First-principles data

| Compound | Space group | Theory | net magnetization [μB per atom] |
|---|---|---|---|
| Mn2P2O7 | P21/c, no. 14 | MS1 | 0.91 |